Simulation summary

| formula | system | functional | ground-state Bader charge of Cu [e] | atoms-in-molecules (AIM) charge on Cu with the core vacancy present and its charge counted [e] |
|---|---|---|---|---|
| Cu(100) (clean surface) | surface Cu atom (bonded to 8 Cu, and to O of the adsorbate; 0.1 Å above the adsorbate-free surface's top heavy atom; one of 4 alike) beside intact adsorbed O2, surface coverage 0.99 nm⁻² | r²SCAN on r²SCAN+rVV10 geometries | 0.23 | 0.71 |